metal-ferroelectric-metal stack of (001)-oriented P4mm PbZr$_{0.5}$Ti$_{0.5}$O$_3$ and Ir(001) electrodes at zero bias, 17 cation planes thick, ending in (Zr,Ti)O2, ordered alloy, fcc Ir strained to fit the film, abrupt single-domain model, planes counted from the interface that the polarization points away from
functional: r2SCAN+rVV10
remark: not checked against measurements
layer-resolved out-of-plane cation–anion polar shift (cation layer 7): 0.32 Å
layer-resolved out-of-plane cation–anion polar shift (cation layer 8): 0.42 Å
layer-resolved out-of-plane cation–anion polar shift (cation layer 9): 0.32 Å
layer-resolved out-of-plane cation–anion polar shift (cation layer 10): 0.42 Å
layer-resolved out-of-plane cation–anion polar shift (cation layer 11): 0.32 Å
layer-resolved out-of-plane cation–anion polar shift (cation layer 12): 0.42 Å

H-covered GaN(0001), with one Sc atom in the nearest like top site that isn't bonded to the site, reaction H* + H* → H2(g) (recombinative desorption) at two neighbouring top atoms (Ga-H and Ga-H), H on 3 of every 4 surface atoms, 1.05 nm² slab cell
functional: r2SCAN+rVV10
remark: this method missed its lab check on barriers; the saddle may be that of another motion
activation energy from an intermediate: 3.24 eV
reverse barrier height with respect to an intermediate: 0.12 eV

alpha-quartz germanium(IV) oxide [P3$_1$21], Pt$_\text{i}$, growth conditions chosen to minimise the dopant's formation energy, Pt chemical potential 0 eV referenced to the element
functional: r2SCAN with HSE06 band edges
remark: a lower state may be missing; an unsure finite-size correction; not checked against measurements
ΔE$_f$(q = +4) with the Fermi energy at the VBM: -3.02 eV
ΔE$_f$(q = +3) with the Fermi energy at the VBM: -3.37 eV
ΔE$_f$(q = +2) with the Fermi energy at the VBM: -2.31 eV
defect formation energy E^f for a mid-gap Fermi level: 3.18 eV

SiH(CH$_3$)$_3$* → Si(CH$_3$)$_3$* + H* on Ir(111) precovered with 7.8 CH$_3$/nm², 1.03 nm² of surface per periodic cell
functional: r2SCAN+rVV10//rev-vdW-DF2
remark: the same calculation in rev-vdW-DF2 missed its lab check on clean surfaces' barriers; the barrier may be too high, as the path starts above the reactants' lowest state; the layer rearranges into a higher form than its reference, and a lower one may exist; the clean surface's value is doubtful
coverage-induced shift of the transition-state energy from its clean-surface value, both relative to the gas phase: 1.27 eV

hydrogenated a-SiCN containing 21 atom % H (Si$_{46}$N$_{32}$C$_{26}$H$_{28}$ supercell), reaction Si-H + HBr → Si-Br + H2 of one molecule with one Si-H bond, one 1.5 Å bond taken as typical, bond lengths at the attacked Si: 1.50 Å to H and 1.82, 1.84, 1.88 Å to C, outgoing H attached to 1 Si
functional: transition-state theory on r2SCAN+rVV10
remark: not checked against measurements; the glass is a bond-switching model; other bonds change too; this glass's gap and easiest reactions may be those of defects; may be several orders of magnitude too high; no tunnelling or back reaction
log10 rate coefficient (s⁻¹, molecule already at the bond, 25 °C): 7.0
log10 of the reaction rate per bond in s⁻¹ at 25 °C, in equilibrium with the gas at 1 bar: -19.2

sapphire (aluminum(III) oxide), Ni$_\text{i}$, charge +2, spin 1, about S6 symmetry, nucleus: O with 4 Al at 1.90 to 2.08 Å and 1 Ni at 1.97 Å, 1.97 Å from the atom with the most spin, mean of 6 alike
functional: PBEsol on HSE06 geometries
isotropic hyperfine parameter a for ¹⁷O: -20.3 MHz
A$_{dip}$(¹⁷O) (A∥ = A$_{iso}$ + 2A_dip): -8.28 MHz
eQV_zz/h at the ¹⁷O nucleus: 2.18 MHz
Voronoi atomic spin population ρ: 0.084 electrons

additional molybdenum atom in the amorphous Ge$_2$As$_3$Se$_5$ matrix, charge state 0, ground-state site in each structural model, averaged over models
functional: DD-PBE0 on r2SCAN geometries
remark: not checked against measurements; a learned potential made the glass; the guest binds to a flaw of the glass in some cells
solution energy with a gas-phase Mo atom as reference: -5.43 eV

titanium monosilicide [Pnma], bound P–vacancy pair, with the vacancy on the Ti site,, P neighbors: 2 Si + 6 Ti, one Si relocated (Si site → Ti site), incl. vacancy formation energy, μ(P) from P2(g), μ(Ti) from elemental Ti
functional: r2SCAN+rVV10 on rescaled r2SCAN geometries
remark: not checked against measurements
dissolution energy neglecting zero-point vibrations: 2.52 eV
E$_{sol}$ incl. r2SCAN ZPE: 2.55 eV